Computed values

When BaPbZn2O2S2 in P3m1, no. 156 is calculated with rev-vdW-DF2 (remark: doubtful), the mean bond length between the Ba site and its 3 nearest neighbours is 2.468 angstrom.